We ran harmonic transition-state theory on r²SCAN+rVV10//rev-vdW-DF2 on CH3CH2CCH(ads) → CH3CH2CC(ads) + H(ads) on CoSi2(110) with mixed Co/Si termination (remark: the same calculation in rev-vdW-DF2 missed its lab check on barriers) and found that its log10(kf/s⁻¹) at 200 °C is -4.8, its log10(kf/s⁻¹) at 300 °C is -1.6, its log10(kf/s⁻¹) at 400 °C is 0.6, its log10 kb (s⁻¹ per site, unit coverages) at 300 °C is 4.8 and its log10 of the reactive uptake coefficient per gas-surface collision at T = 300 °C is 0.0.
We ran harmonic transition-state theory on r²SCAN+rVV10//rev-vdW-DF2 on the reaction Ru(acac)2(CO)2* → Ru(CH3C(O)CC(CH3)O)(acac)(CO)2* + H* on Al-terminated RuAl(100) precovered with 11.2 H per nm² (1.61 nm² cell, acac: acetylacetonate) (remark: the same calculation in rev-vdW-DF2 missed its lab check on clean surfaces' barriers; the barrier may be far too high, as the path may not begin at the reactant's lowest pose; may be too fast, as any rise to the separated fragments isn't counted) and found that its log10(kf/s⁻¹) at 200 °C is -8.8, its log10(kf/s⁻¹) at 300 °C is -5.0 and its log10(kf/s⁻¹) at 400 °C is -2.2.
When the reaction SiHCl3* → SiCl3* + H* on Si-terminated PtSi(011) (axes b < a < c) precovered with 5.1 F per nm² (1.58 nm² cell) is calculated with harmonic transition-state theory on r²SCAN+rVV10//rev-vdW-DF2 (remark: the same calculation in rev-vdW-DF2 missed its lab check on clean surfaces' barriers; may be too fast, as any rise to the separated fragments isn't counted), the log10(kf/s⁻¹) at 200 °C is 3.6, the log10(kf/s⁻¹) at 300 °C is 5.0, the log10(kf/s⁻¹) at 400 °C is 6.0 and the log10 of the unblocked reaction probability per gas-surface encounter at 300 °C (no blocking by the layer) is -7.7.
When detachment of the C(CHCH3)CHCHCHCH ring from Mo(cyclo[C(CHCH3)CHCHCHCH])* on Mo(110), with both the ring and Mo remaining adsorbed is calculated with harmonic transition-state theory on rev-vdW-DF2 (remark: this method missed its lab check on barriers; an adsorbate's ring lies on the surface, and has nearly left its metal), the log10(kf/s⁻¹) at 200 °C is 11.1, the log10(kf/s⁻¹) at 300 °C is 11.5 and the log10(kf/s⁻¹) at 400 °C is 11.7.
When the reaction Ni(CO)4* → Ni(CO)3* + CO* on Si-terminated NiSi2(111) precovered with 7.8 Cl per nm² (1.15 nm² cell) is calculated with harmonic transition-state theory on RPBE//rev-vdW-DF2 (remark: no saddle was found on the path; may be too fast, as any rise to the separated fragments isn't counted; the reactant is unbound in this method, so this means little), the log10(kf/s⁻¹) at 200 °C is 4.9, the log10(kf/s⁻¹) at 300 °C is 6.9 and the log10(kf/s⁻¹) at 400 °C is 8.4.
We ran harmonic transition-state theory on optB88-vdW//rev-vdW-DF2 on the reaction Al(C2H5)(EtCp)* → Al(EtCp)* + C2H5* on Al/Ir-terminated IrAl(110) (remark: the same calculation in rev-vdW-DF2 missed its lab check on barriers; an adsorbate's ring lies on the surface, and has nearly left its metal; a much lower path may exist; no saddle was found on the path) and found that its log10(kf/s⁻¹) at 200 °C is 4.5, its log10(kf/s⁻¹) at 300 °C is 6.3 and its log10(kf/s⁻¹) at 400 °C is 7.6.
When the reaction Hf(MeCp)(CH3)* → Hf(MeCp)* + CH3* on Hf/N-terminated HfN(100) is calculated with harmonic transition-state theory on rev-vdW-DF2 (remark: this method missed its lab check on barriers), the log10(kf/s⁻¹) at 200 °C is -1.0, the log10(kf/s⁻¹) at 300 °C is 1.4, the log10(kf/s⁻¹) at 400 °C is 3.1 and the log10 kb (s⁻¹ per site, unit coverages) at 300 °C is 7.6.
We ran harmonic transition-state theory on optB88-vdW//rev-vdW-DF2 on the reaction CH3CH(CH3)OH* → CH3C(CH3)OH* + H* on Ru(0001) precovered with 1.9 chd per nm² (1.59 nm² cell, chd: 1,3-cyclohexadiene) (remark: the same calculation in rev-vdW-DF2 missed its lab check on clean surfaces' barriers; may be too fast, as any rise to the separated fragments isn't counted) and found that its log10(kf/s⁻¹) at 200 °C is 3.4, its log10(kf/s⁻¹) at 300 °C is 5.0 and its log10(kf/s⁻¹) at 400 °C is 6.1.
When the reaction Al(CH3CH(CH2)CH3)3I* → Al(CH3CH(CH2)CH3)3* + I* on Al-terminated D023-ZrAl3(110) is calculated with harmonic transition-state theory on rev-vdW-DF2 (remark: this method missed its lab check on barriers; an adsorbate has partly split; a reactant or product has no intact minimum), the log10(kf/s⁻¹) at 200 °C is 5.6, the log10(kf/s⁻¹) at 300 °C is 6.7 and the log10(kf/s⁻¹) at 400 °C is 7.5.
We ran harmonic transition-state theory on rev-vdW-DF2 on SiHBr3* ⟶ SiBr3* + H* on the Si-terminated ZrSi2(021) surface (c < a < b) (remark: this method missed its lab check on barriers) and found that its log10(kf/s⁻¹) at 200 °C is 11.6, its log10(kf/s⁻¹) at 300 °C is 11.8, its log10(kf/s⁻¹) at 400 °C is 11.8, its log10 kb (s⁻¹ per site, unit coverages) at 300 °C is -0.1 and its log10 of the reactive uptake coefficient per gas-surface collision at T = 300 °C is -1.0.
When PH3(ads) → PH2(ads) + H(ads) on tetragonal MoSi2(110) (Mo/Si termination) is calculated with harmonic transition-state theory on optB88-vdW//rev-vdW-DF2 (remark: the same calculation in rev-vdW-DF2 missed its lab check on barriers), the log10(kf/s⁻¹) at 200 °C is 3.8, the log10(kf/s⁻¹) at 300 °C is 5.3, the log10(kf/s⁻¹) at 400 °C is 6.3, the log10 kb (s⁻¹ per site, unit coverages) at 300 °C is 6.6 and the log10 of the reactive uptake coefficient per gas-surface collision at T = 300 °C is 0.0.
We ran harmonic transition-state theory on r²SCAN+rVV10//rev-vdW-DF2 on CH3CCH(ads) → CH2CCH(ads) + H(ads) on Al-terminated Ni2Al3(10-11) (remark: the same calculation in rev-vdW-DF2 missed its lab check on barriers) and found that its log10(kf/s⁻¹) at 200 °C is 2.4, its log10(kf/s⁻¹) at 300 °C is 4.2, its log10(kf/s⁻¹) at 400 °C is 5.5, its log10 kb (s⁻¹ per site, unit coverages) at 300 °C is 1.6 and its log10 of the reactive uptake coefficient per gas-surface collision at T = 300 °C is 0.0.
We ran harmonic transition-state theory on r²SCAN+rVV10//rev-vdW-DF2 on the fragmentation of surface-bound Zn(C2H5)2 into surface-bound Zn(C2H5) and C2H5 on the (111) face of rhodium initially covered by 5.0 C2H5/nm² (A = 1.01 nm²) (remark: the same calculation in rev-vdW-DF2 missed its lab check on clean surfaces' barriers; an adsorbed state may be short-lived; only a state on top of the layer, and a chemisorbed one may have been missed; the saddle has no imaginary mode on a rigid slab; getting through the layer probably has a higher barrier; the saddle is mainly another motion than the bond's breaking; the slab's lower magnetic state isn't used; may be too fast, as any rise to the separated fragments isn't counted) and found that its log10(kf/s⁻¹) at 200 °C is 13.0, its log10(kf/s⁻¹) at 300 °C is 12.7 and its log10(kf/s⁻¹) at 400 °C is 12.5.
We ran harmonic transition-state theory on optB88-vdW//rev-vdW-DF2 on the reaction CH2CC* → CHCC* + H* on Si/Ti-terminated Ti5Si3(0001) (remark: the same calculation in rev-vdW-DF2 missed its lab check on barriers; the program warned about an electronic state) and found that its log10(kf/s⁻¹) at 200 °C is 3.9, its log10(kf/s⁻¹) at 300 °C is 5.5, its log10(kf/s⁻¹) at 400 °C is 6.6 and its log10 kb (s⁻¹ per site, unit coverages) at 300 °C is -4.7.
We ran harmonic transition-state theory on rev-vdW-DF2 on the reaction Al(CH3)(Cp)* → Al(Cp)* + CH3* on Al-terminated NiAl(100) (remark: this method missed its lab check on barriers; an adsorbate's ring lies on the surface, and has nearly left its metal; the saddle is mainly another motion than the bond's breaking) and found that its log10(kf/s⁻¹) at 200 °C is 6.1, its log10(kf/s⁻¹) at 300 °C is 7.2, its log10(kf/s⁻¹) at 400 °C is 7.9 and its log10 kb (s⁻¹ per site, unit coverages) at 300 °C is 4.0.
When splitting of Zn(C2H5)2* into Zn(C2H5)* and C2H5* on the (111) face of iridium with preadsorbed chlorine at 6.8 × 10¹⁴ cm⁻² (A = 1.03 nm²) is calculated with harmonic transition-state theory on optB88-vdW//rev-vdW-DF2 (remark: the same calculation in rev-vdW-DF2 missed its lab check on clean surfaces' barriers; an adsorbed state may be short-lived; it may split as it lands; the saddle is mainly another motion than the bond's breaking; may be too fast, as any rise to the separated fragments isn't counted), the log10(kf/s⁻¹) at 200 °C is 11.9, the log10(kf/s⁻¹) at 300 °C is 11.9 and the log10(kf/s⁻¹) at 400 °C is 11.9.
We ran harmonic transition-state theory on RPBE//rev-vdW-DF2 on the elementary step SiH2I2* → I* + SiH2I* on an Si-terminated MnP-type RhSi(011) slab (lattice setting b < a < c) carrying 12.6 preadsorbed Si per nm² (A = 1.58 nm²) (remark: the search may have missed a lower arrangement of the layer; the reactant is unbound in this method, so this means little) and found that its log10(kf/s⁻¹) at 200 °C is 9.6, its log10(kf/s⁻¹) at 300 °C is 10.1 and its log10(kf/s⁻¹) at 400 °C is 10.4.
When chlorine loss from adsorbed SiHCl3 (SiHCl3* → SiHCl2* + Cl*) on the Ni/Si-terminated NiSi(010) slab with bulk axes b < a < c is calculated with harmonic transition-state theory on r²SCAN+rVV10//rev-vdW-DF2 (remark: the same calculation in rev-vdW-DF2 missed its lab check on barriers), the log10(kf/s⁻¹) at 200 °C is 9.6, the log10(kf/s⁻¹) at 300 °C is 10.2, the log10(kf/s⁻¹) at 400 °C is 10.6, the log10 kb (s⁻¹ per site, unit coverages) at 300 °C is 3.9 and the log10 of the reactive uptake coefficient per gas-surface collision at T = 300 °C is 0.0.
We ran harmonic transition-state theory on RPBE//rev-vdW-DF2 on decomposition of SiH3Cl* to SiH3* + Cl* on Ru/Si-terminated RuSi(110) in the CsCl structure type, preloaded with 7.2 Cl/nm² (A = 0.97 nm²) (remark: the layer rearranges into a higher form than its reference, and a lower one may exist; the saddle has no imaginary mode on a rigid slab; the surface itself rearranges; the reactant is unbound in this method, so this means little) and found that its log10(kf/s⁻¹) at 200 °C is 0.6, its log10(kf/s⁻¹) at 300 °C is 2.7 and its log10(kf/s⁻¹) at 400 °C is 4.2.
We ran harmonic transition-state theory on RPBE//rev-vdW-DF2 on the COH* → CO* + H* step on the (001) face of Al/Cu-terminated η2-CuAl, indexed with b < c < a and found that its log10(kf/s⁻¹) at 200 °C is 6.5, its log10(kf/s⁻¹) at 300 °C is 7.6, its log10(kf/s⁻¹) at 400 °C is 8.4 and its log10 kb (s⁻¹ per site, unit coverages) at 300 °C is -4.8.
We ran harmonic transition-state theory on optB88-vdW//rev-vdW-DF2 on scission of surface-bound CHCCHCHO into surface-bound CCHCHO and CH on Pt(111) (remark: the same calculation in rev-vdW-DF2 missed its lab check on barriers; the saddle has no imaginary mode on a rigid slab) and found that its log10(kf/s⁻¹) at 200 °C is 1.2, its log10(kf/s⁻¹) at 300 °C is 3.2, its log10(kf/s⁻¹) at 400 °C is 4.7 and its log10 kb (s⁻¹ per site, unit coverages) at 300 °C is -2.5.
We ran harmonic transition-state theory on rev-vdW-DF2 on the elementary step SiHCl3* → SiHCl2* + Cl* on the Si termination of tetragonal WSi2(112) at 12.9 nm⁻² O precoverage (A = 1.24 nm²) (remark: this method missed its lab check on clean surfaces' barriers; the surface itself rearranges; may include a further rebuilding of the surface; the barrier may be too low, as DFT didn't follow the whole path) and found that its log10(kf/s⁻¹) at 200 °C is -2.0, its log10(kf/s⁻¹) at 300 °C is 0.5, its log10(kf/s⁻¹) at 400 °C is 2.2, its log10 kb (s⁻¹ per site, unit coverages) at 300 °C is -2.8 and its log10 of the unblocked reaction probability per gas-surface encounter at 300 °C (no blocking by the layer) is -11.7.
When the elementary step Al(N(CH3)2)3* + Ti(CH3)Cl3* → Al(N(CH3)2)3Cl* + Ti(CH3)Cl2* over Al3Ti(110) with Al termination is calculated with harmonic transition-state theory on RPBE//rev-vdW-DF2, the 200 °C forward rate constant per site at unit coverages, log10(k/s⁻¹) is -0.9, the 300 °C forward rate constant per site at unit coverages, log10(k/s⁻¹) is 1.6, the 400 °C forward rate constant per site at unit coverages, log10(k/s⁻¹) is 3.4 and the log10 kb (s⁻¹ per site, unit coverages) at 300 °C is 7.6.
We ran harmonic transition-state theory on RPBE//rev-vdW-DF2 on the elementary step SiH2I2(ads) → SiH2I(ads) + I(ads) on Ni-terminated δ-Ni2Si(100) (cell axes b < a < c) at Ni precoverage of 22.9 nm⁻² (A = 1.05 nm²) (remark: it may split as it lands; the saddle is mainly another motion than the bond's breaking; further bonds break past the saddle) and found that its log10(kf/s⁻¹) at 200 °C is 11.5, its log10(kf/s⁻¹) at 300 °C is 11.7 and its log10(kf/s⁻¹) at 400 °C is 11.8.